DFT results

PBEsol ΔSCF on r2SCAN+rVV10 geometries run on amorphous Si₃N₄ with surface densities of 4.3 F per nm² and 4.3 NH per nm², Cl atom (bonded to Hf; one of 4 alike) of intact adsorbed HfCl4, at a coverage of 0.86/nm² (remark: its lab check passed, but had no case like this; one small patch, and a learned potential made the glass; the surface is metastable, as it has a lower form) finished: Cl 2p3/2 core-level binding energy (CLBE, from the surface's pre-adsorption vacuum level, aligned to one measured peak) = 203.92 eV
HSE06-D3(BJ)//r2SCAN+rVV10 run on α-cristobalite SiO₂(101) with a single-silanol surface concentration of 4.9 × 10¹⁴ cm⁻², reaction O-InEt2* + NH3 → O-InEt(NH2)* + C2H6 (co-reactant's ligand exchange; following O-H* + InEt3 → O-InEt2* + C2H6; the grafted In is bonded to one O and one OH of the surface), A_cell = 1.63 nm² (remark: not checked against measurements; includes a rearrangement of the surface) finished: reactant adsorption energy (negative if bound) = -0.83 eV
LAK on r2SCAN geometries run on amorphous Ga-Zn-O with Ga:Zn = 5:1, Ga atom (bonded to 5 O; 3.96 Å from the defect) at an O vacancy (charge 0; the missing O was bonded to 3 Ga; nearest metals Ga at 1.2 Å, Ga at 1.7 Å, Ga at 2.6 Å, Ga at 3.1 Å and Ga at 3.1 Å) (remark: such values missed their lab check; a learned potential made the glass; includes a lasting rearrangement of the glass) finished: ⁷¹Ga C_Q = -18.8 MHz
PBE0-D3(BJ)/SMD//B3LYP-D4 with no outer waters run on the aqueous equilibrium [Hf(OH)2(H2O)6]²⁺ + C10H16N2O8 ⇌ [Hf(C10H14N2O8)(H2O)2]²⁺ + 6 H2O, ligand, in any protonation state: ethylenediaminetetraacetate (remark: not checked against measurements, and ωB97M-V/SMD's mean absolute error on binding constants is 9.3 log units) finished: log Keq at 25 °C = 22.9
RPBE on r2SCAN geometries run on niobium (Nb) [Im3̄m], Na_Nb defect (remark: not checked against measurements) finished: heat of solution of Na from bulk sodium = 2.95 eV
HSE06 ΔSCF run on amorphous SiO2 on amorphous InGaZnO4 (model 2), O atom (bonded to 3 Si at 1.77 to 1.78 Å; 2.0 Å from the defect's centre; 5.9 Å into the amorphous SiO2 from the interface) at an O vacancy (charge +2; 5.7 Å into the amorphous SiO2 from the interface) in a stack (remark: atoms' shifts narrowly missed their lab check; one small model of the interface; atoms move off their sites; includes this model's interface dipole) finished: ΔBE(O 1s) vs. the interior mean of defect-free amorphous InGaZnO₄ = 5.05 eV
HSE06-D3//r2SCAN+rVV10 run on aniline adsorbed on a free monolayer of MoSe2, 0.66 intact molecules per nm² (remark: not checked against measurements) finished: E_ads (negative for stable adsorption) = -0.87 eV
r²SCAN run on amorphous In-Ga-O with In:Ga = 2:1, O atom (bonded to 2 In and 1 Ga; 2.85 Å from the defect) at interstitial H (charge -1; as H on metal; nearest metals In at 1.8 Å, In at 2.0 Å, Ga at 2.4 Å, Ga at 3.3 Å and Ga at 3.6 Å) (remark: not checked against measurements; a learned potential made the glass; usually not the lowest form at this charge; without the cell's charged background, about 0.2 eV higher per unit of positive charge; with the core hole its sign may differ) finished: initial-state O 1s core-level binding energy shift relative to the O average in the defect-free film = -0.40 eV, ΔEB(O 1s, initial state) with respect to the same site in the defect-free cell = -0.14 eV
r²SCAN run on amorphous In-Ga-Zn oxide (In:Ga:Zn = 3:1:1), O atom (bonded to 4 In; 2.63 Å from the defect) at an O vacancy holding two H (charge +2; as one H on metal and a hydroxyl; the missing O was bonded to 2 In and 1 Ga; nearest metals Ga at 1.7 Å, In at 2.3 Å, In at 2.9 Å, In at 3.3 Å and Zn at 3.4 Å) (remark: not checked against measurements; a learned potential made the glass; includes a lasting rearrangement of the glass; without the cell's charged background, about 0.2 eV higher per unit of positive charge; with the core hole its sign may differ) finished: initial-state O 1s core-level binding energy shift relative to the O average in the defect-free film = 0.94 eV, ΔEB(O 1s, initial state) with respect to the same site in the defect-free cell = 0.24 eV
optB88-vdW//rev-vdW-DF2 run on CH₃O adsorbed on the Mo(321) surface precovered with 6.3 × 10^14 I atoms/cm², slab cell with a surface area of 1.11 nm² (remark: the same calculation in rev-vdW-DF2 missed its lab check on clean surfaces) finished: energy of formation from CH₄(g), H₂O(g) and H₂(g) = -0.27 eV, shift in adsorption energy vs. the clean surface (positive if weaker) = 0.65 eV
rev-vdW-DF2 run on Ru(chd)(CO)3 adsorbed on Ru(10-15) precovered with 1.2 chd per nm², 1.69 nm² cell, chd: 1,3-cyclohexadiene (remark: this method missed its lab check on clean surfaces; an adsorbed state may be short-lived) finished: adsorption energy (negative values indicate binding) = -3.85 eV
LAK ΔSCF on r2SCAN geometries run on amorphous In-Ga-Zn oxide (In:Ga:Zn = 2:3:1), In atom (with a share of the trapped electrons; neighbours O at 2.12, 2.18, 2.25 and 2.54 Å; nearest metal Zn at 3.33 Å; 2.82 Å from the defect) at interstitial H (charge -1; as a hydroxyl; nearest metals Ga at 2.3 Å, In at 2.7 Å, In at 2.8 Å, In at 3.1 Å and Ga at 3.2 Å) (remark: not checked against measurements; a learned potential made the glass; it may ionize in a larger cell; metals trap two of the electrons, and in HSE06 such forms are almost never as stable as charge +1; without the cell's charged background, about 0.2 eV higher per unit of positive charge) finished: In 3d core-level binding energy shift relative to the In average in the defect-free film = -1.37 eV
ωB97M(2) with measured sublimation enthalpies run on reaction Ni(EtCp)2(g) + 2 CH3OH(g) → Ni(s) + 2 HCHO(g) + 7 C2H2(g) + 4 H2(g) (remark: the same calculation in ωB97M-V missed its lab check) finished: reaction enthalpy at 298 K = 17.64 eV
r²SCAN run on In-Ga-Zn oxide (amorphous, 1:1:2 metal atomic ratio), O atom (bonded to 2 Ga and 1 Zn; 3.96 Å from the defect) at an O vacancy holding one H (charge -1; as H on metal; the missing O was bonded to 2 Ga and 1 Zn; nearest metals Ga at 1.5 Å, Ga at 1.7 Å, Zn at 2.1 Å, Zn at 3.2 Å and Zn at 3.4 Å) (remark: such values missed their lab check; a learned potential made the glass; metals trap two of the electrons, and in HSE06 such forms are almost never as stable as charge +1) finished: ¹⁷O C_Q = 5.77 MHz, asymmetry parameter of the nuclear quadrupole interaction = 0.29
r2SCAN+rVV10 run on SiOCN glass (H atomic fraction 11%, model stoichiometry Si₄₀O₄₀N₁₈C₁₀H₁₄), reaction Si-N + CH3OH → Si-OCH3 + H-N of one molecule with one Si-N bond, lowest obtained in a survey of bonds of the same type (remark: barely checked against measurements; the glass is a bond-switching model; probably about 0.2 eV too low, to judge by coupled cluster on molecules; the attacked bond doesn't fully break) finished: TS energy (relative to the isolated molecule and bare glass) = 0.04 eV
r2SCAN molecular dynamics run on a-HfO₂, initially bare, after adding HF at 10.0 nm⁻², recoil ejection of HF from the surface, HF with 1 F-Hf bond to the surface given 1.57 eV of translational energy straight out along the normal, its F starting 1.84 Å under the highest atom, single run in a 1.19 nm² cell at 0 K (remark: may be off, as the trajectory didn't conserve energy well; a learned potential made the glass) finished: maximum pull-back force F_max(HF) = 0.66 eV/Å, upward displacement of the HF at maximum restoring force = 1.55 Å, HF exit angle relative to the normal as it clears the surface = 48 °, in-plane centre-of-mass kinetic energy of the HF group as it comes free = 0.19 eV, kinetic energy of the HF group about its centre of mass as it comes free = 0.02 eV, substrate kinetic energy as HF escapes from the surface = 0.21 eV
r²SCAN run on monoclinic zirconia [P2₁/c], Ga_Zr-Fᵢ, most favourable atomic arrangement for each defect charge (remark: not checked against measurements) finished: min eig(Pij), elastic dipole tensor, q = -2, EF − E_VBM = 0 (positive for expansion) = -7.2 eV, intermediate principal component of the defect elastic dipole in charge state -2, Fermi energy at the valence-band maximum, positive for a defect that expands the host = -3.4 eV, maximum principal elastic dipole, charge -2, EF − E_VBM = 0 (positive for expansion) = 7.1 eV
r2SCAN+rVV10 run on tetragonal SrTiO₃(001) in a reconstructed, hydroxylated SrO-terminated form with OH shared between two Sr and lattice OH, after adsorption of 6.6 HCl nm⁻², 1.21 nm² slab cell (remark: a rebuilt layer, which a real surface needn't reach) finished: mean Bader charge before the modification, lifted surface O bonded to 1 H of the added atoms = -1.36 e, average Bader charge after modification on lifted surface O bonded to 1 added H = -1.25 e, average length of the intact O–Sr back bonds before surface modification (lifted surface O bonded to 1 added H) = 2.532 Å, d_avg of uncleaved oxygen–strontium back bonds once the surface is modified (lifted surface O carrying 1 added H) = 2.516 Å
LC-ωPBE-D3(BJ)/SMD//B3LYP-D4 run on attack of F⁻(aq) that cleaves the Ge–O linkage in GeF₃–OSi(OH)₃ (a molecular model of germanium silicate), 3 added explicit waters, c(etchant) = 1 mol/L, along the associative path (remark: this method missed its lab check; the change with temperature is unreliable) finished: log10 k (Eyring, per bond, k in s⁻¹, 80 °C, 1 M etchant) = 7.2
HSE06 on r2SCAN geometries run on aluminum arsenide (AlAs) [F4̄3m], Mg on Al's site at the Al core of the 30° Shockley partial, Burgers vector 1/6⟨112⟩, line along ⟨110⟩, glide plane (111), core structure: glide set, with its core atoms paired along the line, one defect per 16.1 Å of line (remark: the same calculation in r2SCAN missed its lab check in Si; includes the potential of a charged line, which depends on the cell) finished: defect–dislocation interaction energy at EF = Eg/2 above the VBM, attraction counted as positive, charge +1 at the core and -1 in bulk = 0.67 eV, binding energy to the dislocation in charge state -1 (positive = attractive) = 0.16 eV
r²SCAN run on InAlP₂ (P-4m2) doped with zinc to 6.8×10²⁰ cm⁻³ (6.25% of the indium sites), periodically doped ordered alloy, neutral impurities, r2SCAN cell parameters from before doping, excluding SOC (remark: the same calculation in HSE06 missed its lab check) finished: calculated band gap change of the undoped host at the same hole concentration in a jellium background = 0.028 eV, m*_opt (undoped host + jellium, same hole concentration) = 0.666 m_e, unscreened free-carrier plasma energy of the dopant-free host under p-type jellium doping to the same carrier concentration = 1.19 eV
LAK on r2SCAN geometries run on amorphous Ga-Zn-O with Ga:Zn = 1:1, Zn atom (bonded to 4 O; 3.41 Å from the defect) at an O vacancy (charge +2; the missing O was bonded to 2 Ga and 1 Zn; nearest metals Ga at 1.6 Å, Ga at 2.0 Å, Zn at 2.0 Å, Zn at 3.0 Å and Zn at 3.4 Å) (remark: such values missed their lab check; a learned potential made the glass; includes a lasting rearrangement of the glass) finished: C_Q(⁶⁷Zn) = -13.1 MHz
LAK ΔSCF on r2SCAN geometries run on amorphous In-Ga-O with In:Ga = 1:1, Ga atom (with a share of the trapped electrons; neighbours O at 1.91, 1.95 and 2.02 Å; nearest metal In at 2.67 Å; 4.46 Å from the defect) at interstitial H (charge -1; as a hydroxyl; nearest metals Ga at 2.3 Å, Ga at 2.5 Å, In at 2.5 Å, In at 3.2 Å and In at 3.2 Å) (remark: not checked against measurements; a learned potential made the glass; metals trap two of the electrons, and in HSE06 such forms are almost never as stable as charge +1; includes a lasting rearrangement of the glass; without the cell's charged background, about 0.2 eV higher per unit of positive charge) finished: Ga 2p core-level binding energy shift relative to the Ga average in the defect-free film = -0.47 eV
HSE06 ΔSCF run on SiO2 on Si3N4, N atom (bonded to 1 N at 1.49 Å, 2 Si at 1.81 to 1.88 Å and 1 Al at 1.97 Å; bonded to the added Al; 2.7 Å into the amorphous Si3N4 from the interface) at a Si dangling bond (backed by three N) with Al in place of the Si (charge +2; 1.4 Å into the amorphous Si3N4 from the interface) in a stack (remark: atoms' shifts narrowly missed their lab check; one small model of the interface; atoms move off their sites) finished: defect-induced shift in the N 1s binding energy of the same atom = 3.85 eV